First-principles data

With PBE+D3(BJ), we obtain for RbSnBr₂I (P4/mmm) a c33 of 46.60 GPa and a c44 of 3.90 GPa.
With TPSS, we obtain for TaNb₃As₂P₂ (Cm) (+2% biaxial strain in the (001) plane) (remark: doubtful) a density of states within about 0.2 eV of the Fermi energy of 0.162 states/eV per atom.